[r2SCAN+rVV10 shifted to the HSE06 gap] monoclinic HoK2PmTe4 (P2/m): refractive index at 589 nm (perpendicular to the ab plane) = 2.61, refractive index at 589 nm (along a) = 2.95, refractive index at 589 nm (along b) = 2.95
[r2SCAN+rVV10] rhombohedral Ba8Rh3Se (R-3m): shear modulus = 6.7 GPa, Young's modulus = 17.3 GPa, Poisson ratio = 0.28, density = 4.73 g/cm³, hydrostatic bulk modulus = 11.2 GPa, universal anisotropy index = 1.7
[r²SCAN] Mg2Ru5GeSi2 (P4/mbm): electrons per atom (filled shells, Ru 4d) = 7.6, band centre from the Fermi level (filled shells, Ru 4d) = -2.34 eV, electrons per atom (filled shells, Ge 4s) = 1.3, band centre from the Fermi level (filled shells, Ge 4s) = -9.59 eV, electrons per atom (filled shells, Ge 4p) = 2.8, band centre from the Fermi level (filled shells, Ge 4p) = -4.00 eV
[r²SCAN] orthorhombic EuGeMn2N (Cmcm): field gradient Vzz (Eu) = 7.80 ×10²¹ V/m², field gradient's asymmetry (Eu) = 0.33, quadrupole coupling size (Eu) = 170 MHz, highest NQR line (Eu) = 50.1 MHz, field gradient Vzz (Mn) = -5.73 ×10²¹ V/m², field gradient's asymmetry (Mn) = 0.89
[r²SCAN] hexagonal Au2In3PdSc3 (P-62m): bulk modulus = 105 GPa
[r²SCAN] Sr5Pd3 (I4/mcm): volume = 31 Å³ per atom
[r2SCAN+rVV10] AuBiSb (C2): width of hyperbolic range = 0.02 eV, mean interband ε2 from 800 to 2500 nm = 34
[r²SCAN] SrZn2InSn (I4mm): electrons per atom (filled shells, Zn 3d) = 10, band centre from the Fermi level (filled shells, Zn 3d) = -7.63 eV, electrons per atom (filled shells, In 5s) = 1.5, band centre from the Fermi level (filled shells, In 5s) = -5.96 eV, electrons per atom (filled shells, In 5p) = 3.1, band centre from the Fermi level (filled shells, In 5p) = -2.55 eV